Computed values

[r²SCAN+rVV10] α-cristobalite SiO2(101) with single silanols (one OH per surface Si) at 4.9 per nm², reaction O-SiMe2(NMe2)* + N2H4 → O-SiMe2(NHNH2)* + HNMe2 (co-reactant's ligand exchange; following O-H* + SiMe2(NMe2)2 → O-SiMe2(NMe2)* + HNMe2; the grafted Si is bonded to one O of the surface), 1.63 nm² supercell (remark: this method missed its lab check on barriers; a higher saddle may lie on the way): activation barrier relative to the adsorbed state = 1.29 eV, apparent barrier referenced to separated reactants = 0.41 eV, reverse reaction barrier relative to the adsorbed product state = 0.55 eV